compound; space group; system; theory; remark; highest-frequency Γ mode without LO–TO splitting [cm^-1]
MgNb2Ni3; P4/mmm; -1.6% biaxial strain in the (001) plane; HSEsol; without LO-TO splitting; 299